First-principles data

gas-phase reaction AlCpCl2 → AlCl2 + Cp / PBE0-D3(BJ) / shortest Al-C distance to the leaving ligand in the reactant: 2.206 Å / longest Al-C distance to the leaving ligand in the reactant: 2.225 Å / total Wiberg-Mayer bond order to the leaving ligand: 1.08 / Bader charge on the leaving ligand in the reactant: -0.77 e / electronic dissociation energy to unrelaxed fragments: 369 kJ/mol
Ru(0001) surface with a monolayer of hydrogen adsorbed at fcc hollow sites, N atom (bonded to H, C and N) of intact adsorbed 1,2,4-triazole, coverage 0.99 per nm² / RPBE ΔSCF on r²SCAN+rVV10 geometries (remark: not checked against measurements) / core-level N 1s binding-energy shift (relative to N bonded to H, C and N in gaseous triazole, after adding the adsorbate-free surface's work function): -1.47 eV
gaseous Si(OMe)3(StBu), name: (tert-butanethiolato)trimethoxysilane / binary-encounter-Bethe (BEB) theory on Hartree-Fock orbitals with an ωB97M-V threshold (remark: not checked against measurements) / total electron-impact ionization cross section at 70 eV: 28.6 Å² / total electron-impact ionization cross section at 100 eV: 28.2 Å² / total electron-impact ionization cross section at 200 eV: 22.7 Å² / total electron-impact ionization cross section at 500 eV: 13.5 Å² / total electron-impact ionization cross section at 1000 eV: 8.21 Å²
CaAu2Si2 (I4/mmm), r2SCAN structure / HSE06 + Boltzmann transport with a constant mean free path (remark: the same calculation in r2SCAN missed its lab check) / ordinary weak-field Hall coefficient at 295 K (negative if electron-like) (field along a): -0.301 ×10⁻¹⁰ m³/C / ordinary weak-field Hall coefficient at 295 K (negative if electron-like) (field along c): -0.392 ×10⁻¹⁰ m³/C / ordinary weak-field Hall coefficient at 295 K (negative if electron-like) (averaged over directions): -0.331 ×10⁻¹⁰ m³/C
fcc Ir(331) with a flat, clean surface, primitive surface cell / r²SCAN + Boltzmann transport (remark: this method missed its lab check) / diffuseness 1 - p of electron scattering (share of drift momentum lost, 0 if specular): 0.815 / added resistivity times thickness per surface of a thick film (averaged over current directions): 5.47 μΩ cm nm / added resistivity times thickness per surface of a thick film (current along [1-10]): 3.34 μΩ cm nm / added resistivity times thickness per surface of a thick film (current along [11-6]): 7.61 μΩ cm nm / diffuseness 1 - p of electron scattering (share of drift momentum lost, 0 if specular) (before relaxation): 0.751 / added resistivity times thickness per surface of a thick film (if it were fully diffuse): 6.72 μΩ cm nm
the gas-phase dissociative electron attachment e⁻ + GeFI3 → GeI3 + F⁻ / ωB97M-V//ωB97X-D3(BJ) (remark: not checked against measurements) / thermochemical threshold energy at 0 K: 1.44 eV
gas-phase dissociative electron attachment e⁻ + iPrCpH → C8H11 (SMILES C[C](C)C1=CC=CC1) + H⁻, parent molecule: 1-isopropylcyclopentadiene / B2GP-PLYP-D3(BJ)//ωB97X-D3(BJ) (remark: not checked against measurements; spin-contaminated) / thermochemical threshold energy at 0 K: 2.74 eV
t-phase Hf0.75Zr0.25O2 (P42/nmc) with 3.12% Sr (cation-site basis) and 1.56% compensating O vacancies (O-site basis), stress-free, one quasi-random Hf23Zr8SrO63 cell / r²SCAN+rVV10 (remark: not checked against measurements; the tetragonal cell is distorted, and is tetragonal only on average) / Hill bulk modulus: 220 GPa / Hill shear modulus: 89 GPa